compound  symmetry  system  functional  remark  energy of substitution [eV]
barium arsenide (BaAs₂)  Pc  P on the As site (P_As) (site 4 of 6), 1 in 24  SevenNet-l3i5 (machine-learned potential)  -  -0.09
In₂SbSe  P4/mmm  Pb on the In site (Pb_In) (next to 2 Sb and 4 Se), 1 in 16  PBEsol  doubtful  0.03
beta-MoSi₂  P6₂22  Cu on the Mo site (Cu_Mo), 1 in 9  r2SCAN  -  3.68
ordered Ge₀.₅₆₂₅Si₀.₄₃₇₅  Cm  Al on the Ge site (Al_Ge) (site 8 of 9), 1 in 18  r2SCAN  -  0.57
calcium palladium arsenide (CaPd₆As₄)  P-6m2  Si on the As site (Si_As) (9-fold site), 1 in 12  HSE06  doubtful: it includes the strain energy of another functional's geometry  -0.81
magnesium mercury zinc telluride (MgHgZn₂Te₄)  R3m  Al on the Zn site (Al_Zn) (site 2 of 2), 1 in 8  PBEsol  -  0.83
indium aluminum arsenide (In₅AlAs₆)  C2  Ga on the Al site (Ga_Al), 1 in 4  r2SCAN+D3(BJ)  doubtful: it includes the strain energy of another functional's geometry  0.37
copper cobalt germanide (CuCo₂Ge₂)  P2/c  Al on the Co site (Al_Co) (11-fold site), 1 in 12  r2SCAN  -  0.55
BaCa₂Mg₂Sn₂ intermetallic  R-3m  Zn on the Mg site (Zn_Mg), 1 in 8  optB88-vdW  doubtful: it includes the strain energy of another functional's geometry  -0.27
Ge13Si3  R3m  Pb substituting for Ge (site 9 of 13), 1 in 39  HSE06  -  1.00
calcium molybdenum oxide (CaMoO₄)  I4₁/amd  Nb on the Mo site (Nb_Mo), 1 in 6  HSE06  -  1.16
Cu3Au-type PtCu₃  -  Bi on the Pt site (Bi_Pt), 1 in 8  BEEF-vdW  doubtful: it includes the strain energy of another functional's geometry  1.34